DFT results

r²SCAN+rVV10 predicts that NaInI4 in #14 has a volumetric mass density of 4.36 g/cm3, a formation energy ΔEcp relative to the most competing phases of 0 meV/atom and an E_coh of 2.50 eV per atom.